Relaxed structures from a DFT study of Nb on Al's site in a stack of amorphous Al2O3 between TiN(001) electrodes with 5.2 more O per nm²

They can include metastable forms and reference structures, such as a clean host or a free molecule. Learned potentials proposed many of the starting structures, and made any amorphous part.

A periodic cell (Al67N65NbO114Ti65), relaxed in r2SCAN:
312
Lattice="10.79 0 0 0 10.79 0 0.1492 -0.0123 27.499" pbc="T T T"
Ti 8.822 4.158 0.01
N 0.966 0.544 0.136
N 9.303 2.182 0.135
N 2.663 2.982 0.148
N 0.16 4.61 0.105
Ti 2.304 5.032 0.078
N 4.318 5.466 0.094
N 8.477 6.353 0.114
Ti 10.613 6.852 0.087
Ti 8.058 8.485 0.067
N 7.619 10.466 0.143
N 5.144 1.321 0.153
N 6.794 3.825 0.152
N 1.829 7.159 0.235
N 5.936 7.956 0.194
N 10.112 8.845 0.181
N 3.488 9.617 0.203
N 8.868 4.239 2.144
N 9.701 0.107 2.198
Ti 0.972 0.537 2.228
N 3.067 0.919 2.209
Ti 5.141 1.346 2.212
N 7.21 1.752 2.208
Ti 9.29 2.142 2.216
N 0.579 2.58 2.188
Ti 2.683 2.973 2.225
N 4.725 3.403 2.241
Ti 6.763 3.798 2.216
Ti 0.173 4.612 2.192
N 2.241 5.06 2.188
Ti 4.324 5.466 2.239
N 6.381 5.899 2.172
Ti 8.443 6.322 2.193
N 10.537 6.737 2.187
N 3.895 7.554 2.227
Ti 5.919 7.981 2.223
N 8.036 8.404 2.178
N 1.408 9.241 2.219
Ti 3.479 9.644 2.235
N 5.551 10.055 2.21
Ti 7.626 10.492 2.232
Ti 1.859 7.166 2.255
Ti 10.127 8.863 2.257
Ti 9.706 0.099 4.33
N 0.988 0.507 4.327
N 5.14 1.332 4.327
N 9.29 2.164 4.318
N 2.648 2.994 4.325
N 6.796 3.825 4.333
Ti 8.877 4.246 4.344
N 0.16 4.659 4.309
Ti 2.228 5.07 4.313
N 4.307 5.482 4.35
Ti 6.385 5.896 4.341
N 8.459 6.319 4.311
Ti 10.528 6.732 4.294
N 1.814 7.147 4.346
N 5.966 7.977 4.325
Ti 8.041 8.397 4.305
N 10.116 8.814 4.347
Ti 1.399 9.222 4.331
N 3.476 9.633 4.334
Ti 5.551 10.048 4.349
N 7.629 10.468 4.331
Ti 3.069 0.913 4.352
Ti 7.212 1.749 4.362
Ti 0.579 2.584 4.357
Ti 4.721 3.406 4.389
Ti 3.889 7.562 4.371
Ti 0.98 0.476 6.432
Ti 5.14 1.304 6.428
Ti 9.31 2.131 6.428
Ti 2.643 2.988 6.425
Ti 0.16 4.69 6.416
Ti 8.491 6.369 6.416
N 10.523 6.741 6.443
Ti 5.984 7.995 6.412
Ti 3.462 9.625 6.423
Ti 7.659 10.446 6.422
N 9.71 0.085 6.464
N 3.06 0.911 6.488
N 7.221 1.741 6.49
N 0.575 2.585 6.485
N 4.717 3.405 6.505
Ti 6.794 3.822 6.45
N 8.879 4.246 6.472
N 2.222 5.073 6.484
Ti 4.275 5.496 6.466
N 6.388 5.906 6.485
Ti 1.769 7.159 6.452
N 3.887 7.562 6.499
N 8.046 8.4 6.479
Ti 10.112 8.812 6.461
N 1.394 9.218 6.474
N 5.557 10.044 6.476
N 1.022 0.504 8.491
N 5.132 1.323 8.497
N 9.303 2.166 8.487
N 2.643 2.976 8.515
Ti 8.943 4.241 8.527
N 4.309 5.495 8.544
N 8.444 6.353 8.499
N 1.776 7.14 8.486
N 5.989 7.982 8.506
N 10.091 8.811 8.539
N 3.477 9.625 8.502
N 7.648 10.462 8.544
Ti 7.249 1.655 8.596
Ti 0.613 2.566 8.639
Ti 4.63 3.332 8.585
N 6.813 3.815 8.602
N 0.145 4.692 8.555
Ti 6.444 6.004 8.561
Ti 3.894 7.608 8.645
Ti 3.062 0.869 8.683
Ti 2.137 5.111 8.729
Ti 5.541 10.031 8.737
Ti 1.4 9.196 8.812
Ti 9.773 0.106 8.892
Ti 8.011 8.452 8.851
Ti 10.436 6.777 8.978
O 7.19 1.89 10.487
O 4.793 3.608 10.539
O 2.468 5.18 10.524
O 6.25 5.697 10.498
O 3.892 7.339 10.534
O 1.559 9.011 10.523
O 5.507 9.942 10.546
O 10.021 0.172 10.575
O 3.129 0.925 10.614
O 0.585 2.613 10.584
O 8.75 4.198 10.565
Al 4.327 5.562 10.728
O 10.13 6.892 10.701
Nb 6.818 3.857 10.814
O 7.883 8.501 10.788
Al 10.066 3.43 11.499
Al 1.954 1.893 11.596
Al 2.623 8.119 11.578
Al 4.387 0.154 11.741
Al 9.244 7.952 11.83
Al 6.83 9.595 11.916
Al 7.407 1.377 12.239
O 2.622 3.369 12.262
Al 1.884 5.01 12.284
Al 10.141 0.024 12.393
O 9.077 2.263 12.429
O 3.588 9.401 12.364
O 8.299 10.599 12.373
O 6.012 0.316 12.519
O 6.41 3.109 12.525
O 0.151 4.561 12.484
O 4.475 5.235 12.485
O 10.46 9.05 12.531
O 1.977 6.802 12.556
O 1.048 0.869 12.69
Al 4.391 3.336 12.7
O 4.067 1.511 12.948
O 6.042 8.551 13.215
O 8.614 7.756 13.508
Al 4.393 8.766 13.804
O 10.034 0.547 14.235
Al 9.301 2.448 14.194
Al 10.417 8.317 14.166
O 8.945 4.235 14.314
O 1.925 4.951 14.311
Al 4.828 5.647 14.259
Al 10.78 4.641 14.365
Al 1.959 6.853 14.446
O 3.84 7.178 14.384
O 1.471 8.622 14.423
Al 0.986 1.262 14.485
O 4.416 3.88 14.483
O 6.56 6.095 14.479
O 10.704 6.536 14.454
Al 7.12 7.946 14.51
O 0.177 2.832 14.595
Al 4.046 1.062 14.675
O 2.59 2.014 14.9
O 3.848 10.072 14.919
O 7.978 1.59 14.983
Al 2.814 3.706 15.266
Al 7.821 5.138 15.28
O 7.405 9.695 15.298
Al 8.854 10.685 15.395
O 9.871 9.078 15.679
Al 2.273 9.542 15.652
O 1.339 0.19 15.895
O 5.21 1.494 15.927
Al 6.763 2.265 15.988
O 1.531 6.826 16.218
O 6.092 7.939 16.173
O 6.962 3.968 16.268
O 8.684 6.332 16.309
Al 10.544 6.446 16.285
O 10.704 4.705 16.359
O 4.36 5.531 16.509
O 2.355 3.7 17.015
Al 6.891 9.343 16.958
O 8.901 0.113 17.234
Al 5.454 6.667 17.168
O 2.792 8.818 17.201
Al 0.617 3.634 17.52
Al 9.798 9.244 17.47
Al 1.32 0.695 17.647
O 10.809 1.966 17.563
O 6.969 1.894 17.739
O 3.281 0.871 17.814
Al 5.093 1.419 17.821
Al 1.719 7.433 17.824
O 10.517 7.468 17.844
Al 3.61 4.688 17.893
O 8.139 8.511 17.94
Al 8.278 6.736 17.996
O 0.553 9.889 18.03
O 5.654 10.197 17.962
Al 6.861 3.841 18.147
O 6.739 5.853 18.128
O 4.868 3.331 18.173
Al 4.137 9.243 18.212
Al 9.006 1.674 18.271
O 8.721 3.533 18.367
O 2.356 5.894 18.498
O 4.728 7.588 18.497
O 0.378 3.964 19.325
O 9.184 6.157 19.465
O 1.469 0.718 19.55
Al 3.201 1.018 19.613
O 1.431 7.861 19.631
O 5.03 1.26 19.743
Al 9.45 4.401 19.695
O 4.32 5.269 19.787
Al 0.934 9.791 19.787
O 3.733 9.899 19.816
O 6.619 3.784 19.904
Al 10.441 7.424 19.898
O 9.198 1.23 20.035
Al 4.854 3.357 20.141
Al 5.274 6.89 20.103
O 9.986 9.206 20.077
O 3.062 2.769 20.181
Al 2.757 6.279 20.18
Al 5.641 10.306 20.261
O 6.205 8.523 20.379
Al 1.527 3.475 20.631
Al 8.827 10.336 21.01
O 3.75 7.465 21.089
O 7.096 0.161 21.19
O 1.858 5.142 21.209
O 8.907 3.892 21.318
O 6.544 6.2 21.267
O 1.661 9.781 21.424
Al 6.904 4.385 21.534
Al 9.635 2.118 21.648
O 10.637 6.854 21.64
Al 3.382 9.169 21.621
Al 6.968 7.851 21.816
O 0.555 2.67 21.855
O 5.338 3.46 21.925
O 4.889 10.098 21.942
O 8.485 8.697 22.035
O 9.893 0.325 22.245
Al 0.93 5.763 22.539
Al 6.03 0.404 22.695
Al 0.661 10.447 22.738
Al 9.744 7.795 22.871
O 7.283 4.633 23.281
O 4.716 1.376 23.441
O 9.029 2.447 23.397
O 1.628 0.919 23.526
Al 4.495 3.325 23.538
O 2.753 3.515 23.452
O 6.41 7.739 23.512
O 0.226 8.869 23.494
O 3.031 9.433 23.476
Al 1.238 2.71 23.622
Al 9.008 4.321 23.642
O 0.134 4.571 23.61
O 2.001 6.721 23.57
O 9.008 6.448 23.725
O 4.68 5.288 23.797
O 7.332 10.634 23.807
Al 3.297 0.375 23.991
Al 6.28 5.951 23.974
Al 1.824 8.368 24.225
Al 8.524 1.081 24.446
Al 3.239 5.861 24.564
Al 6.95 9.05 24.637
O 0.686 2.874 25.437
O 4.868 3.316 25.404
O 9.713 0.257 25.462
O 9.193 4.522 25.523
Al 0.334 4.76 25.503
Al 8.747 6.477 25.516
O 3.77 7.296 25.51
O 7.443 1.826 25.613
O 6.903 6.016 25.62
O 8.227 8.293 25.616
O 5.668 9.716 25.614
O 3.25 0.762 25.673
O 2.136 5.088 25.695
O 1.572 9.1 25.749
O 10.626 6.554 25.751
Ti 4.883 3.364 27.111
Ti 9.853 0.103 27.218
Ti 7.328 1.72 27.338
Ti 0.748 2.512 27.27
Ti 3.984 7.541 27.257
Ti 3.235 0.907 27.383
Ti 5.649 9.998 27.351
Ti 6.474 5.906 27.472
Ti 1.558 9.259 27.463
